compound; system; functional; remark; result
hydroxylated α-cristobalite SiO2(101) (single silanols, 4.9 OH/nm²); "reaction Ta-O-H* + SiH3(NiPr2) → Ta-O-SiH3* + HNiPr2 (next cycle's ligand exchange; following O-H* + TaCl5 → O-TaCl4* + HCl and then O-TaCl4* + H2O → O-TaCl3(OH)* + HCl and then O-TaCl3(OH)* + H2O → O-TaCl2(OH)2* + HCl and then O-TaCl2(OH)2* + H2O → O-TaCl(OH)3* + HCl and then O-TaCl(OH)3* + H2O → O-Ta(OH)4* + HCl; the grafted Ta is bonded to one O and one OH of the surface), A_cell = 1.63 nm²"; r²SCAN+rVV10; -; length of the newly formed Si–O bond in the product 1.65 Å
Si0.5Ge0.5(100) fully covered by OH–Si–Ge–H dimers, with the adsorbates on alternating sides of the row; etch step (*Ge)2(*GeH)Si(OH) + H2O(g) + H2O(g) → (*Ge)2Si(OH)2 + *GeH2 + H2O(g) (H2O breaking the Si-Ge dimer bond, with a second H2O as the proton's relay), reacting Si: initial d(Si-O) = 1.66 Å, d(Si-Ge) = 2.39, 2.39, 2.46 Å, 2.46 Å bond broken, 1.22 nm² supercell; r²SCAN+rVV10; one random arrangement of the alloy; "length of the newly formed Si–O bond in the product 1.64 Å; length of the newly formed Ge–H bond in the product 1.52 Å"
H-terminated Si(100)-(2×1) (one H per dimer atom); etch step (*Si)2(*SiH)Si(OH) + H2O2(g) → (*Si)(*SiH)Si(OH)2 + *Si(OH) (H2O2 breaking the Si-Si back bond), A_cell = 1.18 nm²; r²SCAN+rVV10; -; "shorter of the two new Si-O bond lengths in the product 1.67 Å; new Si–O bond length in the final state, longer of the two 1.67 Å"